DFT results

Within r2SCAN, Ag_{Hf} in HfO₄Zr (space group No. 65) is found to have a distance from the Ag atom to its nearest neighbour, O (charge -3) of 2.22 Å and a displacement of the Ag atom from the lattice site (charge -3) of 0.03 Å.

The reaction O-H* + O-SiMe2Cl* → (O)2SiMe2* + HCl (later ligand exchange; following O-H* + SiMe2Cl2 → O-SiMe2Cl* + HCl; the grafted Si is bonded to one O of the surface) on amorphous SiO2 with 4.1 OH per nm² (1.45 nm² cell) was studied in RPBE//r2SCAN+rVV10 (remark: r2SCAN+rVV10 missed its lab check on barriers; one patch of a glass that a learned potential made), where its activation barrier equals 1.35 eV and its reverse barrier (from the adsorbed products) equals 1.10 eV.

Within r2SCAN+rVV10 with HSE06 band edges + a hydrogenic model with r2SCAN's band mass, La_{Ge} in Ge₄S₃Se (space group No. 2) (ordered alloy phase, Wyckoff 2i, CN = 3 (S), d_avg = 2.44 Å, growth giving the lowest defect E_f, element-referenced chemical potentials La: -5.67 eV, Ge: 0 eV) (remark: not converged with the cell's size; not checked against measurements) is found to have a formation energy with Fermi level at valence band top (charge 0) of 1.99 eV.

Within PBEsol, diffusion of Ru along the fcc Ir Σ5 (210)[001] symmetric tilt GB (remark: the same calculation in r2SCAN missed its lab check) is found to have a migration barrier of the pair of substitutional Ru and a vacancy on Ir sites (along [001]) of 1.41 eV, a migration barrier of the pair of substitutional Ru and a vacancy on Ir sites (along [1-20]) of 1.79 eV, a migration barrier of the Ru interstitial or interstitialcy (along [001]) of 1.41 eV and a migration barrier of the Ru interstitial or interstitialcy (along [1-20]) of 1.63 eV.

An In atom (bonded to 5 O; to 6 O without the defect; 2.21 Å from the defect) at an O vacancy (charge 0; the missing O was bonded to 1 In, 1 Ga and 2 Zn; nearest metals Zn at 1.6 Å, Zn at 1.7 Å, In at 2.2 Å, Ga at 2.4 Å and Zn at 2.8 Å) in amorphous 1:3:6 indium-gallium-zinc oxide was studied in r2SCAN (remark: not checked against measurements; a learned potential made the glass; with the core hole its sign may differ), where its initial-state In 1s binding-energy shift (relative to its element's mean in the defect-free film) equals 0.46 eV and its initial-state In 1s binding-energy shift (relative to the same atom without the defect) equals 0.28 eV.

An O atom (neighbours Ga at 1.89 Å (which has 4 O), Ga at 1.93 Å (4 O), Ga at 2.07 Å (4 O); 3.15 Å from the defect) at an O vacancy (charge +2; the missing O was bonded to 2 Ga and 2 Zn; nearest metals Ga at 2.2 Å, Ga at 2.4 Å, Zn at 2.5 Å, Zn at 2.8 Å and Ga at 3.4 Å) in amorphous GaZnO_x (Ga/Zn = 5/1) was studied in LAK on r2SCAN geometries (remark: such values missed their lab check; a learned potential made the glass), where its quadrupole coupling C_Q of ¹⁷O equals 5.78 MHz and its field-gradient asymmetry η equals 0.48.

The Mn_{Ga}–Nᵢ complex in wurtzite GaN (charge -1, spin 2, about Cs symmetry, nucleus: Ga with 4 N at 1.92 to 1.96 Å, 3.19 Å from the atom with the most spin, mean of 2 alike) was studied in PBEsol on HSE06 geometries, where its quadrupole coupling eQVzz/h of ⁶⁹Ga equals -12.4 MHz and its net spin on the atom (in its Voronoi cell) equals 0.010 electrons.

Within r2SCAN+rVV10, a surface Y atom (bonded to 5 O, and to F of the adsorbate; 1.2 Å below the adsorbate-free surface's top heavy atom) beside reacted hexafluoroacetylacetone (enol) (split into C5HF6O2 (on Y) and H (on O)) on bare (111) surface of cubic bixbyite Y₂O₃ (0.52 nm⁻² coverage) (remark: other products may be lower) is found to have a shortest bond length Y-O of 2.21 Å, a longest bond length Y-O of 2.25 Å and a bond length Y-F (to the adsorbate) of 2.71 Å.